DFT results

| crystal | symmetry | case | method | result |
|---|---|---|---|---|
| orthorhombic TaMo | No. 65 | - | r2SCAN+D3(BJ)+SOC | density of states within about 0.2 eV of the Fermi level 0.673 states/eV per atom; mean Fermi velocity 6.791 10⁵ m/s |
| monoclinic WGeSi | No. 8 | +2.4% strain along the [100] axis, no transverse cell relaxation | PBE | density of states within about 0.2 eV of the Fermi level 0.177 states/eV per atom |